First-principles data

| Compound | Space group | Case | Functional | Remark | Result |
|---|---|---|---|---|---|
| 4H-CSi | - | vanadium atom occupying a silicon lattice site neighboring a beryllium atom occupying a silicon lattice site, 4H polytype, charge -2, spin 1/2, on the hexagonal site of Si and the quasi-cubic site of Si, about Cs symmetry, nucleus: C with 3 Si at 1.85 to 1.88 Å and 1 V at 1.98 Å, 1.98 Å from the atom with the most spin, mean of 2 alike | r2SCAN on HSE06 geometries | - | Voronoi spin population of the atom -0.004 electrons |
| HfO2 | Pca2_1 | scandium atom occupying a hafnium lattice site neighboring a fluorine atom occupying an oxygen lattice site (ScHf–FO), charge -1, spin 1/2, on the O site with 3 Hf at a mean 2.10 Å, about C1 symmetry, nucleus: Hf with 7 O at 2.04 to 2.26 Å, 3.25 Å from the atom with the most spin | hybrid DFT (HSE06) | this charge is never the stable one; the electron may be partly the host's own | Voronoi spin population of the atom 0.230 electrons; local s-channel spin population (PAW-sphere projection) 0.002 electrons; p contribution to the site's PAW-sphere spin magnetisation 0.004 electrons; integrated d spin density inside the atomic PAW sphere 0.180 electrons |
| zinc-blende GeSi | F-43m | cobalt atom occupying a silicon lattice site (CoSi), an ordered alloy, charge -1, spin 1, about Cs symmetry, nucleus: Si with 4 Ge at 2.39 to 2.41 Å, 3.96 Å from the atom with the most spin | r2SCAN on HSE06 geometries | - | Voronoi spin population of the atom 0.013 electrons |
| baddeleyite (O2Zr) | - | chromium atom occupying a zirconium lattice site (CrZr), charge +1, spin 1/2, about C1 symmetry, nucleus: Zr with 7 O at 2.06 to 2.31 Å, 3.33 Å from the atom with the most spin | DD-PBE0 on HSE06 geometries | - | Voronoi spin population of the atom 0.003 electrons |
| rutile GeO2 | P42/mnm | Sc on Ge's site, charge 0, spin 1/2, about Cs symmetry, nucleus: Sc with 6 O at 1.96 to 2.16 Å, part of the defect, 2.16 Å from the atom with the most spin | DD-PBE0 on HSE06 geometries | - | Voronoi spin population of the atom -0.008 electrons |
| wurtzite AlN | - | selenium atom occupying a nitrogen lattice site (SeN), charge 0, spin 1/2, about Cs symmetry, nucleus: Al with 3 N at 1.88 to 1.89 Å, 1 Se at 2.36 Å and 2 Al at 2.62 to 2.64 Å, with the most spin | hybrid DFT (HSE06) | - | Voronoi spin population of the atom 0.291 electrons; local s-channel spin population (PAW-sphere projection) 0.029 electrons; p contribution to the site's PAW-sphere spin magnetisation 0.069 electrons; integrated d spin density inside the atomic PAW sphere 0.024 electrons |
| hexagonal GaN | - | interstitial fluorine atom neighboring a calcium atom occupying a gallium lattice site (F_i–Ca_Ga), charge -1, spin 1/2, about C1 symmetry, nucleus: F with 3 Ga at 2.00 to 2.19 Å, 1 Ca at 2.19 Å and 1 N at 2.25 Å, part of the defect, 2.25 Å from the atom with the most spin | hybrid DFT (HSE06) | - | Voronoi spin population of the atom 0.036 electrons; local s-channel spin population (PAW-sphere projection) 0.001 electrons; p contribution to the site's PAW-sphere spin magnetisation 0.032 electrons |
| Si-I | - | substitutional tellurium impurity neighboring a substitutional germanium impurity (TeSi–GeSi), charge +1, spin 1/2, about C3v symmetry, nucleus: Si with 4 Si at 2.35 to 2.36 Å, 5.73 Å from the atom with the most spin, mean of 3 alike | hybrid DFT (HSE06) | probably depends on the cell's size; sensitive to the k-mesh | Voronoi spin population of the atom 0.005 electrons; local s-channel spin population (PAW-sphere projection) 0.002 electrons; p contribution to the site's PAW-sphere spin magnetisation 0.001 electrons |
| HfZrO4 | Pc | La on Hf's site next to interstitial H, polar orthorhombic phase, Hf and Zr in alternate (001) planes, charge +1, spin 1/2, about C1 symmetry, nucleus: La with 8 O at 2.30 to 2.94 Å and 1 H at 2.92 Å, part of the defect, 2.31 Å from the atom with the most spin | PBEsol on HSE06 geometries | a lower, rearranged state exists | Voronoi spin population of the atom 0.035 electrons |
| alpha-quartz O2Si | - | cadmium atom occupying a silicon lattice site (CdSi), charge -1, spin 1/2, about C1 symmetry, nucleus: Si with 4 O at 1.57 to 1.64 Å, 4.13 Å from the atom with the most spin | DD-PBE0 on HSE06 geometries | - | Voronoi spin population of the atom 0.000 electrons |
| Si2N2O | Cmc21 | N on O's site next to N on O's site, charge -1, spin 1/2, about Cs symmetry, nucleus: Si with 1 O at 1.62 Å and 3 N at 1.72 Å, 4.17 Å from the atom with the most spin, mean of 2 alike | r2SCAN on HSE06 geometries | this charge is never the stable one | Voronoi spin population of the atom 0.003 electrons |
| bixbyite O3Y2 | - | hafnium atom occupying an yttrium lattice site neighboring a hafnium atom occupying an yttrium lattice site (HfY–HfY), charge -1, spin 1/2, on the Y site with 6 O at a mean 2.28 Å and the Y site with 6 O at a mean 2.28 Å, about C1 symmetry, nucleus: Hf with 5 O at 2.07 to 2.26 Å, part of the defect, 3.88 Å from the atom with the most spin | hybrid DFT (HSE06) | - | Voronoi spin population of the atom 0.003 electrons; integrated d spin density inside the atomic PAW sphere 0.002 electrons |
| rutile (O2Ti) | - | osmium atom occupying a titanium lattice site (OsTi), charge +2, spin 1, about C2h symmetry, nucleus: Ti with 6 O at 1.90 to 2.10 Å, 3.65 Å from the atom with the most spin, mean of 2 alike | r2SCAN on HSE06 geometries | - | Voronoi spin population of the atom 0.013 electrons |
| cubic GaP | - | lithium atom occupying a gallium lattice site (LiGa), charge -1, spin 1/2, about C3v symmetry, nucleus: Ga with 4 P at 2.33 to 2.38 Å, 6.01 Å from the atom with the most spin, mean of 3 alike | PBEsol on HSE06 geometries | - | Voronoi spin population of the atom 0.009 electrons |
| hexagonal La2O3 | P-3m1 | oxygen vacancy neighboring an yttrium atom occupying a lanthanum lattice site (VO–YLa), charge -1, spin 1/2, on the O site with 6 La at a mean 2.73 Å, about C1 symmetry, nucleus: La with 7 O at 2.37 to 2.91 Å, 3.73 Å from the atom with the most spin | PBEsol on HSE06 geometries | this charge is never the stable one; the defect's images may have set the spin's place | Voronoi spin population of the atom 0.073 electrons |
| C | Fd-3m | Al on C's site next to B on C's site, charge +1, spin 1/2, about Cs symmetry, nucleus: Al with 3 C at 1.80 to 1.84 Å and 1 B at 1.92 Å, part of the defect, 1.84 Å from the atom with the most spin | PBEsol on HSE06 geometries | probably depends on the cell's size | Voronoi spin population of the atom 0.041 electrons |